Simulation summary

When the aqueous cleavage of the Si-N bond of Si(NH2)3-NHSiH3 (a cluster model of silicon nitride) by acetic acid (with 3 extra explicit water molecules and 1 M etchant, via an associative route) is calculated with LC-ωPBE-D3(BJ)/SMD//B3LYP-D4 (remark: this method missed its lab check; in ωB97M-V/SMD it lies below a neighboring minimum, so is no barrier from that side), the Gibbs energy of the fourth transition state relative to the separated reactants (H transfer, 25 °C) is 15.1 kJ/mol and the Gibbs energy of the fifth transition state relative to the separated reactants (H transfer, 25 °C) is 19.1 kJ/mol. We ran DLPNO-CCSD(T)/CBS//B3LYP-D4 plus ωB97M-V/SMD solvation on aqueous Si-O scission with F⁻ as the etching species (Si(OH)F2-OSiH3 cluster for SiO2) (with 3 extra explicit water molecules and 1 M etchant, via an associative route) (remark: this method missed its lab check) and found that its Gibbs energy of the fourth transition state relative to the separated reactants (Si-O breaks, 25 °C) is 44.4 kJ/mol and its Gibbs energy of the product complex relative to the separated reactants (25 °C) is -3.1 kJ/mol.